monolayer MoS2 with 11.5 × 10¹⁴ cm⁻² of adsorbed oxygen, 1.40 nm² cell | r2SCAN+rVV10 (remark: a rebuilt layer, which a real surface needn't reach) | mean net atomic charge (Bader) before modification, surface S that gains 4 added O neighbours -0.66 e | mean net atomic charge (Bader) after modification, surface S with 4 added O neighbors 3.96 e
Sr2TiO4 in the Ruddlesden-Popper structure, (001) film at 0% biaxial strain, space group I4/mmm, the ideal Ruddlesden-Popper cell's axes a ≤ b | DFT (LDA) (remark: the same calculation in PBEsol on the r2SCAN+rVV10 structure missed its lab check) | ε_∞,aa 5.14 | bb component of the electronic dielectric tensor 5.14 | optical permittivity ε_∞ along c 4.85
gas-phase reaction Si(CH3)3(N(C(CH3)(NCH3))(CH3)) → Si(CH3)3(NC(CH3)(NCH3)) + CH3 | PBE0-D3(BJ) (remark: not checked against measurements; a species has a lower, rearranged form) | Δ_rH(298 K) 326.4 kJ/mol | entropy change on reaction at a temperature of 298 K and a pressure of 1 bar 182 J/(mol K)
CC(O)CO/Mo(111) | optB88-vdW//rev-vdW-DF2 (remark: the same calculation in rev-vdW-DF2 missed its lab check) | formation energy relative to CH4(g), H2O(g) and H2(g) 2.72 eV
amorphous Al2O3 with 7.2 OH/nm², reaction O-H* + SiH3Cl → O-SiH3* + HCl, 1.11 nm² cell, gas at 10 Pa | transition-state theory on ωB97M-V//r2SCAN+rVV10 (remark: not checked against measurements; one patch of a glass that a learned potential made; other bonds change too; the slab has a lower form) | Arrhenius desorption energy E_des of the gaseous product, T = 250 °C 0.12 eV | log10[k_des(product) (s⁻¹)] at 250 °C 12.9
electron-induced dipolar dissociation of gaseous SiF2(OH) into SiF2⁺ and OH⁻ | CCSD(T)//ωB97X-D3(BJ) (remark: not checked against measurements) | minimum energy thermochemically required for the reaction at 0 K 12.39 eV
gaseous RuO3(OSi(OH)(OSiH3)2)(OH) | ωB97X-D3(BJ) (remark: a species has a lower, rearranged form) | μ 1.02 D
α-cristobalite SiO2(101) with 4.9 F per nm², ligand transfer F* + SiCl2(CH3)2 → Cl* + SiFCl(CH3)2, which hands Cl to a top Si atom (originally bonded to 3 O and 1 F), 1.63 nm² cell | ωB97M-V//r2SCAN+rVV10 (remark: r2SCAN+rVV10 missed its lab check on barriers) | intrinsic activation energy (relative to the adsorbed reactant) 1.90 eV | transition state energy with respect to the separated reactants 1.47 eV | E_TS − E_products(ads) 1.75 eV | maximum energy climb along the path through desorption, from any state to a later one 1.90 eV
neutral Ne atom interacting with a neutral Ge atom in vacuum, lowest electronic state found, relative to the separate atoms | scalar-relativistic LDA (remark: not checked against measurements) | interatomic potential at 0.45 Å 870.6 eV | interatomic potential at 0.5 Å 640.0 eV | interatomic potential at 0.6 Å 369.0 eV | interatomic potential at 0.7 Å 225.5 eV | interatomic potential at 0.8 Å 135.3 eV | interatomic potential at 0.9 Å 80.25 eV
titanium carbide TiC in Fm-3m, ruthenium diffusing by the vacancy mechanism, on C's site, paired with a vacancy of C, rich limits set by the pure elements or spontaneous vacancies, ignoring other compounds | PBEsol on r2SCAN geometries (remark: the same calculation in r2SCAN missed its lab check; diffusion in real samples may be far faster) | Q with thermal equilibrium vacancies (Ti-rich limit) 1.85 eV | Q with thermal equilibrium vacancies (C-rich limit) 2.52 eV
breaking of the Ge-Sn bond in a cluster model of GeSn, GeF3-SnH3, on reaction with F⁻ in the aqueous phase, 3 further explicit waters, etchant at 1 mol/L, associative path | PBE0-D3(BJ)/SMD//B3LYP-D4 (remark: this method missed its lab check; no saddle was found, so a constrained structure stands in for it; in ωB97M-V/SMD it lies below a neighboring minimum, so is no barrier from that side) | ΔG_TS1 relative to the sum of the isolated reactants (Ge–F bond making, T = 25 °C) 34.7 kJ/mol
monoclinic ZrO2 in P21/c, Pb on Zr's site, in its lowest form at each charge | HSEsol (remark: not checked against measurements) | relaxation volume (charge state -2, electron reservoir at the VBM) 17.2 Å³ | charge-state -2 relaxation volume, Fermi level pinned to the conduction band edge 15.0 Å³ | dΔE_f/dε for (001) in-plane biaxial strain (positive in tension), q = -2, ε_F = 0 at the VBM -326 meV/% | dE_f/dε (uniaxial stress ∥ [100], tensile ε > 0, q = -2, E_F = E_VBM) -167 meV/%